Calculated properties

Formula; Symmetry; System; Method; Remark; Substitution energy E_sub [eV]
C15 TiCo2; -; point defect Ir_Co, 1 in 16; PBEsol; -; -0.34
MgWPt2; P4/mmm, No. 123; point defect Pb_Mg, 1 in 8; r2SCAN+SOC; doubtful; 2.09
La2Zn2AsSbO2; P4mm; Cd substituting for Zn, 1 in 8; r²SCAN; -; 0.29
Sc3CoAl3Sn2; P31m, No. 157; point defect Cd_Al, 1 in 9; r2SCAN+SOC; doubtful: it includes the strain energy of another functional's geometry; 0.65
WVS3Se; P3m1, No. 156; point defect Sb_S (site 1 of 6), 1 in 18; HSE06+D3(BJ); -; 3.12
dimagnesium titanate (Mg2TiO4); Pbam, No. 55; point defect Bi_Ti, 1 in 4; AM05; doubtful: it includes the strain energy of another functional's geometry; 7.18
Nb3SnS6; P6322; Sb substituting for Nb (site 2 of 2), 1 in 12; r²SCAN; -; 5.22
gallium monosulfide (GaS); R-3m, No. 166; point defect Mo_S, 1 in 14; HSE06; doubtful: it includes the strain energy of another functional's geometry; 5.61
zeta′-Au5Sn; -; point defect Ni_Sn, 1 in 4; PBEsol; doubtful; 1.03
TaRuNiCu; Pmmm, No. 47; point defect Ti_Ta, 1 in 8; HSE06; doubtful: it includes the strain energy of another functional's geometry; -0.64
Ti2PdZn; F-43m, No. 216; point defect Ga_Zn, 1 in 8; PBEsol; -; -0.56
Cu2HgSiS4; Pmn21; Au substituting for Hg, 1 in 4; PBEsol; -; 0.68
Ge3Si2; Imm2, No. 44; point defect P_Si (site 2 of 4), 1 in 20; SOGGA; doubtful: it includes the strain energy of another functional's geometry; 0.47
TaRuCoAl; F-43m; Si substituting for Al, 1 in 8; PBEsol; -; 0.34
stannous selenide (SnSe); I4/m, No. 87; point defect Al_Sn, 1 in 12; SevenNet-0 (machine-learned potential); -; -0.78
TiGeTe4; Cmc21, No. 36; point defect Sb_Te (site 4 of 4), 1 in 24; rev-vdW-DF2; doubtful: it includes the strain energy of another functional's geometry; 0.50
L12 Ni3Sn; Pm-3m, No. 221; point defect Na_Sn, 1 in 8; LDA; doubtful: it includes the strain energy of another functional's geometry; 3.19
HfZrS2Se2; P2/m, No. 10; point defect P_Se (next to 3 Zr), 1 in 8; LDA; doubtful: it includes the strain energy of another functional's geometry; 1.87
Ba6IrPt2; R-3; Ag substituting for Ir, 1 in 4; HSE06; -; -0.21
In4AlAs3Sb2; R3m, No. 160; point defect Se_Sb (next to 4 In), 1 in 8; r2SCAN+D3(BJ); -; -0.45
Co5NiAg2; Cm, No. 8; point defect Au_Ag (next to 2 Ag and 11 Co), 1 in 6; AM05; doubtful: it includes the strain energy of another functional's geometry; -0.43
TiTe2; P63mc; S substituting for Te (site 1 of 2), 1 in 16; rVV10; -; -1.16
2H-tantalum(IV) selenide; -; point defect Sr_Ta, 1 in 8; HSE06+D3(BJ); -; 1.98
In5Ga2P2As5; Cm, No. 8; point defect Ge_P (next to 1 Ga and 3 In), 1 in 6; HSE06; -; 1.86
Ti4W4C5; R3m, No. 160; point defect Zr_Ti (3-fold site), 1 in 8; r2SCAN+SOC; -; 0.38
Mg2B; P-3m1; C substituting for B, 1 in 18; PBEsol; -; 0.67
SrLaFeSnO6; Pc, No. 7; point defect Mn_Fe, 1 in 4; r2SCAN+rVV10; "not the ground state; doubtful: it includes the strain energy of another functional's geometry"; -0.97
SnSi9; I-4, No. 82; point defect Ga_Sn, 1 in 4; PBEsol; doubtful; 0.13
TiNb4WC4; P-1, No. 2; point defect Mg_Ti, 1 in 4; r2SCAN+SOC; doubtful: it includes the strain energy of another functional's geometry; 2.78
La2Pd4AuSb3; C222, No. 21; point defect Bi_Sb (4-fold site), 1 in 9; PET-MAD-S 1.6 (machine-learned potential); -; 0.55
L12 TaCo3; Pm-3m; As substituting for Co, 1 in 24; PBEsol; -; -0.13
Ca5GaGe2; I4/mcm; Si substituting for Ga, 1 in 4; PET-MAD-S 1.6 (machine-learned potential); -; -0.38